Computed values

| Formula | Space group | Case | Method | Valence band maximum below the vacuum level [eV] |
|---|---|---|---|---|
| (010) CdHg2S3 surface | Cc | slab thickness = 12.4 Å | HLE16 | 7.3 |
| (010) Si surface | P21/m | film thickness: 5.8 Å, termination: H | N12-SX | 5.7 |
| Na4OI2 | I4/mmm | (100) surface, 6.9 Å film | HISS | 5.8 |
| Cu2TeBr6 | R-3 | two-dimensional crystal, thickness of 2 layers | r²SCAN+D3(BJ) | 6.0 |
| (100) BaZrN2 surface | P4/nmm | slab thickness = 8.3 Å | HSE06 hybrid DFT | 3.2 |
| (100) Cd2Hg2ZnTe5 surface | I-4m2 | slab thickness = 4.5 Å | r2SCAN meta-GGA | 5.3 |
| (010) LiC2HO2 surface | P-1 | slab thickness = 14.1 Å | N12 | 6.2 |
| Cs2NH5 | Cm | (010) surface, 6.6 Å film | r2SCAN meta-GGA | 3.5 |